Calculated properties

Compound & System & Functional & Remark & Result \\
\hline
β-Si$_{3}$N$_{4}$ (0001) surface without adsorbates & surface N atom (bonded to Si, and to W of the adsorbate; 0.1 Å below the adsorbate-free surface's top heavy atom) beside reacted WF6 (split into F4W (on N and Si) and 2 × F (on Si)), adsorbate coverage of 0.67 per nm² & r²SCAN on r²SCAN+rVV10 geometries & the surface is metastable, as it has a lower form; other products may be lower; less sure, as electrons probably drifted into a level that the hole pulls down & Bader atomic charge q(N) in the core-hole final state, hole charge counted -1.11 e \\
amorphous Al$_{2}$O$_{3}$ with 7.2×10¹⁴ OH/cm² & H2 adsorbed on a full inhibitor layer of bis(dimethylamino)dimethylsilane (bound by SiMe2(NMe2)2 + H* → SiC4H12N* + C2H7N; 1.8 per nm²), 10 Pa gas pressure, 1.11 nm² cell & transition-state theory on r²SCAN+rVV10 & this method missed its lab check on layers' densities and losses; one patch of a glass that a learned potential made; the slab has a lower form & base-10 logarithm of the equilibrium fractional coverage of the intact adsorbate at 250 °C, without reactions -8.9 \\